First-principles data

DFT (r2SCAN) gives HfZrBiAs (P-3m1) an average interband dielectric loss factor ε″ over the 800–2500 nm band of 34.

DFT (r2SCAN) gives BaCuZnGe2 (I-4m2) an average interband dielectric loss factor ε″ over the 800–2500 nm band of 14.

DFT (r2SCAN) predicts that LaZn2Al2 (P4/nmm) has an average interband dielectric loss factor ε″ over the 800–2500 nm band of 27.

DFT (r2SCAN) gives Sc3InB4 (Pmmm) an average interband dielectric loss factor ε″ over the 800–2500 nm band of 20.

DFT (r2SCAN) gives Ir2ZrIn (Pmmm) an average interband dielectric loss factor ε″ over the 800–2500 nm band of 14.

DFT (r2SCAN) gives SrCu2Zn4 (I4/mmm) an average interband dielectric loss factor ε″ over the 800–2500 nm band of 44.

DFT (r2SCAN) gives WNiB2 (Pnma) an average interband dielectric loss factor ε″ over the 800–2500 nm band of 40.

DFT (r2SCAN) gives Sc3IrGa3Ge2 (P-62m) an average interband dielectric loss factor ε″ over the 800–2500 nm band of 13.